Computed values

bare GaSb(110), etch step (*Sb)2(*SbBr)GaBr → the surface without it + GaBr(g) (GaBr leaving; once the site has reacted with 1 Br2), 1.58 nm² cell
functional: r²SCAN+rVV10
remark: it's only for a move to another site; the saddle may be that of another motion
change in zero-point energy from initial state to transition state: -0.03 eV

amorphous In₂O₃, O atom (bonded to 4 In; 3.71 Å from the defect) at an O vacancy with one H 2.1 Å away (charge -1; as H on metal; the missing O was bonded to 3 In; the metals nearest to the vacant site are In at 1.6 Å, In at 1.8 Å, In at 2.1 Å, In at 3.6 Å and In at 3.8 Å)
functional: HSE06 on r²SCAN geometries
remark: such values missed their lab check; a learned potential made the glass; it may ionize in a larger cell; metals trap two of the electrons, and in HSE06 such forms are almost never as stable as charge +1; the sign means little, as η is near 1
oxygen-17 quadrupolar coupling C_Q: -3.20 MHz

a free-standing (110) film of 6 cation layers cut from rutile (P42/mnm) TiO2, 2×1 cell, bare, doped with 1 Zr for Ti per 38 Å² cell, dopants in the second cation layer
functional: r²SCAN+rVV10
remark: not checked against measurements
average effective coordination number (ECN) of zirconium atoms: 5.8
mean zirconium bond length ⟨d⟩: 2.059 Å
mean net atomic charge of Zr from Bader analysis: 2.66 e
mean bond-vector change far from the dopant atoms: 0.01 Å

amorphous Al₂O₃/amorphous SiO₂ heterostructure, O atom (bonded to 3 Al at 1.71 to 1.84 Å; 2.3 Å from the defect's centre; 2.8 Å into the amorphous Al2O3 from the interface) at an O vacancy (charge +2; 2.6 Å into the amorphous Al2O3 from the interface) in a stack
functional: PBEsol ΔSCF on HSE06 geometries
remark: atoms' shifts narrowly missed their lab check; one small model of the interface
core-hole screening contribution to the O 1s shift with respect to the same atom in the absence of the defect: -0.18 eV

bare Ru(0001), band of the symmetric C-H stretch of CH3 bonded to three Ru (one mode per cell) at the reacting site before the step Me* → CH2* + H* (earlier: Me is adsorbed alone), 1.0 nm² cell
functional: DFT-PBEsol
remark: such values missed their lab check in r2SCAN+rVV10
ω_harm: 2652 cm^-1

Ti [P6₃/mmc], substitutional Pd dopant
functional: DFT-r2SCAN
Pd magnetic moment: 0 μB
minimum Pd-Ti distance: 2.84 Å

rutile SnO₂, Ru dopant on a Sn site, total spin moment of 3 μB in the +1 charge state and 2 μB in the 0 charge state
functional: DD-r²SCAN
remark: such values missed their lab check
Franck–Condon relaxation energy in charge state +1 after a vertical transition from charge state 0: 0.71 eV
Huang–Rhys factor S for relaxation in charge state +1 from the geometry of charge state 0: 14
1D effective phonon energy ħΩ, charge +1, +1/0 CCD: 42 meV
Franck–Condon relaxation energy in charge state 0 after a vertical transition from charge state +1: 0.73 eV
Huang–Rhys factor S for relaxation in charge state 0 from the geometry of charge state +1: 14
1D effective phonon energy ħΩ, charge 0, +1/0 CCD: 43 meV

R3m InGaZnO₄ with Nb substituted for 4% of the Ga atoms (4.9×10²⁰ cm⁻³), separate Ga and Zn layers, neutral dopants (periodic supercell), pristine r2SCAN lattice, site symmetry C_s
functional: DFT-r2SCAN
remark: not checked against measurements
mean NN distance d_NN of Nb: 1.924 Å
smallest first-neighbour distance around niobium: 1.887 Å
max. Nb NN distance: 1.989 Å
shift of Nb away from its nominal lattice site: 0.00 Å
mean NN distance d_NN of the replaced atom (undoped host): 1.932 Å
mean linear eigenstrain of the cell: 0.277 %

MgZn7Se8 [F-43m], Pb on Mg's site, an ordered alloy
functional: DFT-HSE06
remark: spin-orbit coupling matters here, and is left out; the host's gap may be too narrow
(2+/+) defect level above the top of the valence band: 0.63 eV
(2+/+) defect level below the bottom of the conduction band: 1.86 eV
(+/0) defect level above the top of the valence band: 1.16 eV
(+/0) defect level below the bottom of the conduction band: 1.33 eV

a-InZnO (In:Zn = 1:3), Zn atom (bonded to 5 O at 1.97 to 2.29 Å), defect-free, melt-quenched sample 7
functional: HSE06 on r²SCAN geometries
remark: such values missed their lab check; a learned potential made the glass
⁶⁷Zn NMR quadrupolar coupling parameter C_Q: -21.4 MHz

wurtzite AlN [P63mc], Cr on Al's site, charge -1, spin 2, about C3v symmetry, nucleus: Al with 4 N at 1.83 to 1.91 Å, 3.12 Å from the atom with the most spin, mean of 6 alike
functional: DFT-HSE06
remark: the isotropic part lacks core polarization
isotropic ²⁷Al HFCC: 4.05 MHz
²⁷Al anisotropic hyperfine constant b (A∥ = a + 2b): 0.56 MHz

C interstitial (C_i) near the interface, nitrided SiO₂ on 4H-SiC polar faces, 0.6 Å into the amorphous SiO2 from interface 2, the C face, (000-1), of 4H-SiC against nitrided SiO2, bonded to 1 C + 1 O at charge +2, bonded to 1 C + 1 O + 1 Si at charge -2
functional: DFT-HSE06
remark: one site in one model; one charge is only metastable; includes a wider rearrangement of the stack; the defect moves or rebonds away from this site; this method missed its lab check
-1/-2 CTL referenced to the VBM of amorphous SiO₂: 6.53 eV
(-1/-2) charge transition level below the CBM of amorphous SiO₂: 0.95 eV

Au adatom on freestanding monolayer 2H-WSe₂ under 2% biaxial tensile strain
functional: rev-vdW-DF2
remark: its spin or shape changed in this method; not checked against measurements
binding energy of the free neutral atom to the sheet (positive if bound): 0.88 eV

CoCp(CO)2 adsorbed on Si-terminated CoSi2(111) precovered with 3.4 (Cp) per nm², surface cell area 1.49 nm²
functional: rev-vdW-DF2
remark: the search may have missed a lower arrangement of the layer
d_max(Co-C) within the adsorbate: 2.11 Å
longest C-C bond length in the adsorbate: 1.45 Å
adsorbate C–O bond length: 1.16 Å

the gas-phase protolysis MoO2(acac)2 + CH3CH(CH3)OH → MoO2(CH3CH(CH3)O)(acac) + Hacac, Hacac: acetylacetone (enol), acac: acetylacetonate
functional: PW6B95-D3(BJ)//ωB97X-D3(BJ)
remark: the same calculation in ωB97M-V missed its lab check on activation energies; the saddle lies below the separated products
enthalpy barrier at 298 K with respect to the free reactants on the singlet potential energy surface: -13.7 kJ/mol

short-circuited W(110)/Pca2_1-Hf₀.₅Zr₀.₅O₂(001)/W(110) heterostructure, 8-cation-plane ordered alloy film, ε_biaxial = +2%, W (bcc) strained to match, abrupt contacts, single-domain state, P vs. cubic fluorite
functional: RPBE on r²SCAN+rVV10 geometries
remark: not checked against measurements
E_z in the film (+z along the out-of-plane polarization): 3.5 MV/cm

Ga vacancy near the SiO₂ interface on both polar faces of GaN, depth 6.0 Å in GaN, interface 1, Ga-polar (0001) surface of GaN facing SiO₂, 4 N first neighbours, Fermi level at GaN VBM, relative to α-Ga
functional: DFT-r2SCAN
remark: one site in one model; not converged with the cell's size; an unsure charge correction; not checked against measurements
formation energy of the defect with charge q = -2: 9.67 eV
formation energy of the defect with charge q = -3: 11.36 eV

the aqueous cleavage of the Si-N bond of Si(OH)3-NHSiH3 (a cluster model of silicon nitride) by water, no further explicit waters, etchant at 1 mol/L, direct path with no adduct
functional: B3LYP-D4/C-PCM
remark: this method missed its lab check; ωB97M-V's Si-N barriers are far below those from measured etch rates
Gibbs free energy increase at 25 °C between the two points that define the ωB97M-V barrier: 129.1 kJ/mol

unterminated 4H-SiC(112̄0) surface, C atom (bonded to 2 H, C and S) of intact adsorbed EtSH, adsorbate coverage of 0.93 per nm²
functional: r²SCAN ΔSCF on r²SCAN+rVV10 geometries
remark: not checked against measurements; at best metastable, as a reacted form is lower; less sure, as electrons probably drifted into a level that the hole pulls down
ΔBE(C 1s) relative to C bonded to 2 H, C and S in gaseous C2H5SH: -0.33 eV
final-state (screening) part of the C 1s shift (relative to C bonded to 2 H, C and S in gaseous EtSH): -1.85 eV

the reaction CHCCHCC* → CCCHCC* + H* on Al/Co-terminated CoAl(110) precovered with 4.4 O per nm², 0.91 nm² cell
functional: optB88-vdW//rev-vdW-DF2
remark: not checked against measurements; the layer rearranges into a lower form than its reference
reaction energy relative to isolated adsorbed species, without coadsorbate interactions: -0.31 eV

bare Ta(110), surface Ta atom (bonded to 2 H and 10 Ta, and to P of the adsorbate; 0.2 Å above the adsorbate-free surface's top heavy atom) beside reacted PH3 (split into P (on Ta) and 3 × H (on Ta)), coverage 0.81 per nm²
functional: r²SCAN on r²SCAN+rVV10 geometries
remark: other products may be lower
Bader effective charge of tantalum in the ground state: 0.48 e
Bader atomic charge q(Ta) in the core-hole final state, hole charge counted: -0.20 e

O vacancy with added N near the amorphous HfO₂/amorphous SiO₂ interface, 2.7 Å from interface 1 on the amorphous HfO₂ side
functional: DFT-r2SCAN
remark: one site in one model; includes a wider rearrangement of the stack; a lower structure may be missing; the defect moves or rebonds away from this site; not checked against measurements
binding energy of N relative to a free N atom (positive if bound), charge state +2 before and after binding: 1.47 eV

(101) surface of α-cristobalite SiO₂ with 4.9 fluorine atoms per square nanometer, etch step (*O)2SiF2 + ClF3(g) → (*O)SiF3 + *OClF2 (ClF3 breaking the Si-O back bond; once the site has reacted with 1 HF), 1.63 nm² surface cell
functional: HSE06-D3(BJ)//r²SCAN+rVV10
calculated electronic band gap of the product-adsorbed thin slab, with surface states included: 5.31 eV

an O vacancy with added N near the interface of amorphous Al2O3 on amorphous InGa3Zn2O8, 0.7 Å into the amorphous Al2O3 from interface 1
functional: HISS
remark: one site in one model; shallow levels aren't counted; the passivant doesn't stay bonded at the defect; includes a wider rearrangement of the stack; a more oxidized form may be more stable; a charge that is stable in HSE06 wasn't tried in r2SCAN
energetically favored charge state with the Fermi level at the top of the valence band of amorphous InGa₃Zn₂O₈: 5 e